DFT results

free-standing (100) slab of monoclinic (P21/c) Hf<sub>0.5</sub>Zr<sub>0.5</sub>O<sub>2</sub> with 6 cation layers, Hf and Zr ordered on alternate planes, bare 1×2 slab by r2SCAN+rVV10 (remark: not checked against measurements) → mean bond length of O bound to 2 cations (at the surface) 1.97 Å, mean Bader charge of O bound to 2 cations (at the surface) -1.21 e, mean bond length of O bound to 4 cations (at the surface) 2.24 Å, mean Bader charge of O bound to 4 cations (at the surface) -1.38 e
wurtzite AlN with Gd on 8.33% of the cation sites, (0001) film at -1% biaxial strain, one quasi-random Al44Gd4N48 cell, single domain by r2SCAN+rVV10 → clamped-ion piezoelectric constant e33 -0.54 C/m², internal-strain part of the piezoelectric constant e33 1.95 C/m², clamped-ion elastic constant C33 455 GPa
PtAl [P213], free-standing 1.2 nm diameter [100] nanowire, 38 atoms per repeat, as Al19Pt19 by RPBE on rescaled r2SCAN geometries (remark: this method missed its lab check on elements' work functions) → work function 4.60 eV
splitting of surface-bound SiH<sub>2</sub>OCH(CH<sub>2</sub>N(CH<sub>3</sub>)<sub>2</sub>)(CH<sub>3</sub>) into surface-bound SiHOCH(CH<sub>2</sub>N(CH<sub>3</sub>)<sub>2</sub>)(CH<sub>3</sub>) and one hydrogen adatom on the Ni-terminated (100) face of δ-phase Ni<sub>2</sub>Si (unit cell with b < a < c) by r2SCAN+rVV10//rev-vdW-DF2 (remark: the same calculation in rev-vdW-DF2 missed its lab check; the top lies below the separated reactants or products) → activation barrier from the adsorbed reactant 0.32 eV
reaction AlH2(Cp)* → AlH2* + (Cp)* on Al/Co-terminated CoAl(110) by harmonic transition-state theory on RPBE//rev-vdW-DF2 (remark: the program warned about an electronic state) → log10 of the forward rate constant in s⁻¹ (200 °C) 8.4, log10 of the forward rate constant in s⁻¹ (300 °C) 9.3, log10 of the forward rate constant in s⁻¹ (400 °C) 9.9, log10 of the backward rate constant in s⁻¹ (300 °C, per site at unit coverages) 9.9, log10 of the reaction probability per collision from the gas (300 °C) 0.0
gas-phase dissociative electron attachment e⁻ + MoCl(OEt) → Mo(OEt)⁻ + Cl by CCSD(T)//ωB97X-D3(BJ) (remark: not checked against measurements) → thermochemical threshold energy at 0 K 3.53 eV
Ru [#194], fluorine at an interstitial site by RPBE + defect scattering theory → residual resistivity in the dilute limit (averaged over directions) 8.24 μΩ cm per at.%
NH<sub>2</sub> adsorbed on Mo(110) with an O precoverage of 8.0 nm⁻², cell cross-section 1.12 nm^2 by rev-vdW-DF2 → shortest bond from adsorbate N to surface Mo 2.18 Å, N-H bond length within the adsorbate 1.03 Å